- InGaSe3 [Cmc21, No. 36], 2D form, layer count 1: r2SCAN+D3(BJ) nearest-neighbor distance averaged over all atoms 2.460 Å, thickness d from the bottommost to the topmost atom 7.541 Å, a-axis lattice constant 3.918 Å, b 6.462 Å
- V6Ga2C, (101)-oriented film, about 9 Å thick, orientation given in the ordered crystal's axes, with tungsten in place of the outermost vanadium: DFT-PBEsol nearest-neighbor distance averaged over all atoms 2.150 Å, thickness d from the bottommost to the topmost atom 7.528 Å, first-neighbor distance from a substitutional site to the film's host atoms 1.964 Å
- Fe5Zn (010) [Cmmm, No. 65], thickness t = 11.8 Å: DFT-PBEsol nearest-neighbor distance averaged over all atoms 2.413 Å, height difference between the highest and lowest nuclei in the film 10.07 Å, shortest nearest-neighbor distance 2.366 Å
- Ta2Co6B (111) [Fm-3m, No. 225], thickness t = 12.7 Å: DFT-PBEsol nearest-neighbor distance averaged over all atoms 2.045 Å, height difference between the highest and lowest nuclei in the film 10.59 Å, shortest nearest-neighbor distance 1.888 Å
- rutile-type IrO2 (100), thickness t = 11.2 Å: DFT-PBEsol nearest-neighbor distance averaged over all atoms 1.951 Å, height difference between the highest and lowest nuclei in the film 10.89 Å, shortest nearest-neighbor distance 1.939 Å
- TiTa2Ru4Al, (110) film, about 9 Å thick, with Ag for the outermost Al: DFT-PBEsol nearest-neighbor distance averaged over all atoms 2.579 Å, thickness d from the bottommost to the topmost atom 7.508 Å, first-neighbor distance from a substitutional site to the film's host atoms 2.714 Å
- Fe2CoB2 [P4/mbm], (101) surface, 5.0 Å film: DFT-PBEsol nearest-neighbor distance averaged over all atoms 1.950 Å, height difference between the highest and lowest nuclei in the film 4.361 Å, shortest nearest-neighbor distance 1.785 Å
- SnGeTe2 (100) [Fdd2, No. 43], thickness t = 19.4 Å: DFT-r2SCAN nearest-neighbor distance averaged over all atoms 2.832 Å, height difference between the highest and lowest nuclei in the film 17.32 Å, shortest nearest-neighbor distance 2.667 Å
- Hf3Nb2C3N2, (110)-oriented film, about 9 Å thick, orientation given in the ordered crystal's axes, with germanium in place of the outermost carbon: DFT-PBEsol nearest-neighbor distance averaged over all atoms 2.228 Å, thickness d from the bottommost to the topmost atom 9.401 Å, first-neighbor distance from a substitutional site to the film's host atoms 2.596 Å
- CaPtZn3, (110)-oriented film, thickness ≈ 10 Å, indexed as {112} in the underlying tetragonal cell, La substituted for the outermost Ca: DFT-PBEsol nearest-neighbor distance averaged over all atoms 2.572 Å, thickness d from the bottommost to the topmost atom 7.753 Å, first-neighbor distance from a substitutional site to the film's host atoms 2.983 Å
- YScCS (11-20) [P63mc, No. 186], thickness t = 8.9 Å: DFT-HSE06 nearest-neighbor distance averaged over all atoms 2.319 Å, height difference between the highest and lowest nuclei in the film 7.968 Å, shortest nearest-neighbor distance 2.140 Å
- TaV2Mn3 [P4/mmm], (110) surface, 8.2 Å film: DFT-r2SCAN (remark: doubtful) nearest-neighbor distance averaged over all atoms 2.521 Å, height difference between the highest and lowest nuclei in the film 6.833 Å, shortest nearest-neighbor distance 2.502 Å
- UPt2Sn (11-20) [P63/mmc, No. 194], thickness t = 4.1 Å: DFT-PBEsol nearest-neighbor distance averaged over all atoms 2.639 Å, height difference between the highest and lowest nuclei in the film 2.357 Å, shortest nearest-neighbor distance 2.608 Å
- Rh6CoPt2, (100)-oriented film, about 11 Å thick, orientation given in the ordered crystal's axes, with iridium in place of the outermost rhodium: DFT-PBEsol nearest-neighbor distance averaged over all atoms 2.585 Å, thickness d from the bottommost to the topmost atom 9.785 Å, first-neighbor distance from a substitutional site to the film's host atoms 2.492 Å
- Sr6ZnBi2 (10-10) [P-62m, No. 189], thickness t = 7.6 Å: DFT-PBEsol nearest-neighbor distance averaged over all atoms 3.298 Å, height difference between the highest and lowest nuclei in the film 6.303 Å, shortest nearest-neighbor distance 3.252 Å
- NbNi2Al (110) [P4/mmm, No. 123], thickness t = 13.7 Å: DFT-r2SCAN nearest-neighbor distance averaged over all atoms 2.480 Å, height difference between the highest and lowest nuclei in the film 12.08 Å, shortest nearest-neighbor distance 2.342 Å
- CaPb [P4/mmm], (110) surface, 20.1 Å film: DFT-r2SCAN nearest-neighbor distance averaged over all atoms 3.380 Å, height difference between the highest and lowest nuclei in the film 17.91 Å, shortest nearest-neighbor distance 3.354 Å
- Ba2Ag2Sn, (010)-oriented film, about 13 Å thick, orientation given in the ordered crystal's axes, with zinc in place of the outermost silver: DFT-PBEsol nearest-neighbor distance averaged over all atoms 3.015 Å, thickness d from the bottommost to the topmost atom 11.26 Å, first-neighbor distance from a substitutional site to the film's host atoms 2.748 Å
- TaPt2 [I4/mmm], (110) surface, 7.2 Å film: DFT-r2SCAN nearest-neighbor distance averaged over all atoms 2.686 Å, height difference between the highest and lowest nuclei in the film 4.652 Å, shortest nearest-neighbor distance 2.676 Å
- Rb2TeO2F4 (101) [I4/m, No. 87], thickness t = 5.1 Å: DFT-HSE06 nearest-neighbor distance averaged over all atoms 2.099 Å, height difference between the highest and lowest nuclei in the film 3.004 Å, shortest nearest-neighbor distance 1.801 Å
- SrAuAs (11-20) [P-6m2, No. 187], thickness t = 8.8 Å: DFT-r2SCAN nearest-neighbor distance averaged over all atoms 2.705 Å, height difference between the highest and lowest nuclei in the film 6.855 Å, shortest nearest-neighbor distance 2.466 Å
- Rh4Cu (10-11) [R-3m, No. 166], thickness t = 4.6 Å: DFT-r2SCAN nearest-neighbor distance averaged over all atoms 2.503 Å, height difference between the highest and lowest nuclei in the film 3.968 Å, shortest nearest-neighbor distance 2.477 Å
- Sr2Sb2Te (100) [I4/mmm, No. 139], thickness t = 4.3 Å: DFT-r2SCAN nearest-neighbor distance averaged over all atoms 3.087 Å, height difference between the highest and lowest nuclei in the film 4.811 Å, shortest nearest-neighbor distance 2.953 Å
- BaYCuSe3 (010) [P21/m, No. 11], thickness t = 8.2 Å: DFT-HSE06 nearest-neighbor distance averaged over all atoms 2.642 Å, height difference between the highest and lowest nuclei in the film 7.112 Å, shortest nearest-neighbor distance 2.366 Å